Simulation summary

Compound; Space group; Case; Theory; Remark; Result
IrPt; I41/amd; (001) surface, 15.5 Å film; HSE; -; density of states within about 0.2 eV of the Fermi level 0.881 states/eV per atom
tetragonal ordered Mg₀.₅Zn₀.₅O; P4̄m2; (100) facet, 14.6 Å film; HISS; -; ionization potential 7.15 eV
tetragonal ordered In₀.₄Ga₀.₄Al₀.₂As; I4̄m2; indium-site zinc (Zn_In), 1 in 6; LDA; doubtful: it includes the strain energy of another functional's geometry; substitution energy 0.82 eV
monoclinic H₂Ti₆O₁₃; C2/m; neutral titanium vacancy defect (Vac_Ti) (site 2 of 3), 42-atom cell; GGA-PBEsol; -; "calculated widest gap near the Fermi level 1.970 eV; calculated gap between filled and empty levels 0.056 eV"
tetragonal HfNbO₄; P4̄2₁m; neutral niobium vacancy defect (Vac_Nb), 24-atom cell; r²SCAN; -; "mean outward shift of the defect site's first shell of neighbours 0.179 Å; largest shift of a host atom 0.305 Å"
In2GaAs2Sb; Pm; -; SOGGA; -; calculated gap between filled and empty levels 0.079 eV
tetragonal Sc₂CoNiGa₁₀; P4/mmm; neutral gallium vacancy defect (Vac_Ga) (next to 7 Ga, 2 Ni and 2 Sc), 28-atom cell, from the pure elements; HSE; doubtful: it includes the strain energy of another functional's geometry; defect formation energy 0.99 eV
Ag3Cu2Al2; R3m; (11-20) surface, 5.6 Å film; GGA-PBEsol; -; surface energy 1.20 J/m²
rock-salt SnSe; -; tin-site lead (Pb_Sn), 1 in 16; HSE; doubtful: it includes the strain energy of another functional's geometry; substitution energy -0.39 eV
trigonal MgSb₄Te₇; P3̄m1; antimony-site tin (Sn_Sb) (site 2 of 2), 1 in 12; r2SCAN+D3(BJ); -; "lattice constant a 4.268 Å; lattice constant c 24.02 Å; mean distance from the doped site to its 6 nearest neighbours 3.086 Å; change in volume per atom -0.438 %"
YBr₃; -; two-dimensional structure; HSEsol; -; "calculated widest gap near the Fermi level 5.339 eV; calculated gap between filled and empty levels 5.339 eV"
A15 Cr₃Ge; -; germanium-site cadmium (Cd_Ge), 1 in 8; optB88-vdW; -; density of states within about 0.4 eV of the Fermi level 0.766 states/eV per atom
Zr4GaSi; I422; neutral Zr interstitial, 24-atom cell, from the pure elements; SG4; doubtful: it includes the strain energy of another functional's geometry; defect formation energy 4.41 eV
SrMgPd2Ga; I-4m2; Al substituting for Ga, 1 in 5; r²SCAN; -; "lattice constant a 4.251 Å; lattice constant c 11.56 Å; mean distance from the doped site to its 4 nearest neighbours 2.571 Å; change in volume per atom 0.070 %"
scheelite-type ScVO4; I41/a; (001) surface, 10.6 Å film; r²SCAN; -; ionization potential 8.12 eV
monoclinic ordered Hf₀.₅Zr₀.₅Ta₀.₇₅Nb₀.₂₅Sn; C2; -; r²SCAN; doubtful: the cell and its end members may not have kept one structure; energy of mixing from HfZrNb2Sn2 and HfZrTa2Sn2 in the I4mm structure 0.117 meV/atom
tetragonal SrPdTe; I4₁md; (110) facet, 18.8 Å film; GGA-PBEsol; -; ionization potential 3.65 eV
tetragonal Ru₄Pt₂CoNiAl₈; I4/mmm; -; HSE; doubtful; "density of states within about 0.4 eV of the Fermi level 0.183 states/eV per atom; spin polarisation near the Fermi level -10.15 %; largest spin moment on one atom 1.552 μB"
tetragonal BeCdSe₂; P4̄m2; neutral cadmium vacancy defect (Vac_Cd), 32-atom cell, from the pure elements; GGA-PBEsol; -; defect formation energy 2.58 eV
Y5Ag; P4/mmm; (110) surface, 5.0 Å film; r²SCAN; -; "mean distance to the nearest neighbour 3.147 Å; distance between the film's outermost nuclei 2.407 Å; shortest distance between two atoms 2.942 Å"
monoclinic ordered In₀.₇₅Ga₀.₂₅Te₀.₂₅Se₀.₇₅; Cm; tellurium-site bismuth (Bi_Te) (next to 3 In), 1 in 6; r2SCAN+D3(BJ); -; "lattice constant a 6.952 Å; lattice constant b 4.014 Å; lattice constant c 34.18 Å; mean distance from the doped site to its 3 nearest neighbours 2.880 Å; change in volume per atom -0.150 %"
VMnRuCo; F-43m; (110) surface, 4.1 Å film; r²SCAN; doubtful; "density of states within about 0.2 eV of the Fermi level 0.837 states/eV per atom; spin polarisation near the Fermi level -48.13 %; largest spin moment on one atom 4.083 μB"
TiC2O6; P21/c; -; HSE; -; energy of formation -1.94 eV per atom
hexagonal Sr₂Au₃Ga₆; P6̄2m; (101̄0) facet, 20.3 Å film; r2SCAN+rVV10; -; work function 3.50 eV
tetragonal Ta₃Ge₂; P4/mbm; -; r²SCAN; -; density of states within about 0.2 eV of the Fermi level 0.500 states/eV per atom
orthorhombic Ta₅GaSi₂; Fmmm; gallium-site tin (Sn_Ga), 1 in 4; GGA-PBEsol; -; substitution energy 0.90 eV
trigonal KNiIrCl₆; P312; neutral hydrogen interstitial (Hᵢ), 27-atom cell; HLE16; -; "net spin moment of the cell 5.001 μB; largest spin moment on one atom 1.375 μB"
tetragonal BaAl₂S₄; P4/nbm; (100) facet, 15.3 Å film; HISS+SOC; -; electron affinity 2.32 eV
rhombohedral Ca₂NH; R3̄m; (112̄0) facet, 10.6 Å film; r2SCAN+rVV10; -; ionization potential 3.01 eV
orthorhombic Ni₃Fe₃Cu₂; Cmmm; -; AM05; -; net moment 1.24 μB per atom
triclinic ordered Mo₂.₅W₀.₅FeS₄; P1; -; GGA-PBEsol; -; "density of states within about 0.4 eV of the Fermi level 0.491 states/eV per atom; spin polarisation near the Fermi level -19.49 %; largest spin moment on one atom 2.832 μB; energy of mixing from Mo3FeS4 and W3FeS4 in the P-1 structure -2.883 meV/atom"
cubic double perovskite Sr₂AlNbO₆; -; aluminum-site phosphorus (P_Al), 1 in 4; r²SCAN; -; "net spin moment of the cell 2 μB; largest spin moment on one atom 0.376 μB"